- spinel CdAl2O4, at 4 gigapascals: HSE06 atomic volume 10 Å3/atom
- trigonal Sn3Bi2Se6 [P-31m]: r2SCAN atomic volume 30 Å3/atom
- monoclinic ordered Ta0.2Nb0.8 [C2/m]: HSE06 atomic volume 18 Å3/atom
- Mg2Pb2SnSe5 [I4/mmm], at 8 GPa: r2SCAN atomic volume 23 Å3/atom
- rhombohedral Cd5SSeTe3 [R3m], (0001) in-plane biaxial strain of +4.5%: HSE06 atomic volume 34 Å3/atom
- ZrCoNi6 [P4/mmm]: HSE06 atomic volume 12 Å3/atom
- tetragonal Pb3CdSe4 [P4/mmm], (100) in-plane biaxial strain of -1%: PBEsol atomic volume 27 Å3/atom
- orthorhombic PbZn2O3 [Immm], at 10 gigapascals: PBEsol atomic volume 12 Å3/atom